hybrid DFT (HSE06) gives Li substituting for Sb in famatinite Cu3SbS4 (I-42m) (1 in 4) a substitution energy E_sub of 1.62 eV.
DFT (PBEsol) predicts that the (101) surface of MoAl4 (I4/m) (12.4 Å film) has a surface energy of 1.74 J/m2.
GW (G₀W₀@r2SCAN) gives CuAg3Ga2Al2Te8 (C2) a calculated energy gap of 0.95 eV.
MACE-MPA-0 (machine-learned potential) gives In at the Sn position in WSnS2Se2 (P-6m2) (1 in 4) (remark: doubtful: it includes the strain energy of another functional's geometry) a substitution energy E_sub of 0.11 eV.
hybrid DFT (HSE06) gives MoRhPt (I4mm) a calculated energy gap of 0.00 eV.
r2SCAN+D3(BJ)-ATM predicts that Al5AsSb4 (Imm2) has a calculated width of the largest electronic gap close to EF of 1.293 eV and a calculated energy gap between occupied and unoccupied states of 1.293 eV.
hybrid DFT (HSE06) gives Si at the C position in Sc4CSn2 (I4/mmm) (1 in 5) (remark: doubtful: it includes the strain energy of another functional's geometry) a substitution energy E_sub of 2.48 eV.
DFT (r2SCAN) gives a sheet of WMo2O8 a mean density of states in a window of roughly ±0.4 eV centred on EF of 0.270 states/eV per atom.
hybrid DFT (HSE06) predicts that Al at the Cd position (next to 4 Te) in Cd4STe3 (Pmm2) (1 in 16) has a calculated width of the largest electronic gap close to EF of 1.336 eV and a calculated energy gap between occupied and unoccupied states of 0.000 eV.
r2SCAN+SOC gives a neutral Se vacancy in a sheet of La2SeSTe4 (32-atom cell) a mean density of states in a window of roughly ±0.4 eV centred on EF of 0.234 states/eV per atom.
hybrid DFT (HSE06) predicts that Al substituting for Fe in FeB4 (Pnnm) (1 in 8) has a mean density of states in a window of roughly ±0.4 eV centred on EF of 0.156 states/eV per atom.
MS-PBEl predicts that Y2Au2Zn2Hg (C2/m) has a calculated energy gap of 0.00 eV.